Ru2Ir9Co (P4/mmm), +1% biaxial strain in the (100) plane, other dimensions held by PBEsol (remark: doubtful) -> highest spin moment of any atom 0.759 μB
CrHfF6 (I4/mmm), spins ferromagnetic by PBEsol -> highest spin moment of any atom 3.692 μB